First-principles data

According to PBE, hexagonal BaSrZn2Ge2 (No. 187) has a formation enthalpy of -0.50 eV/atom.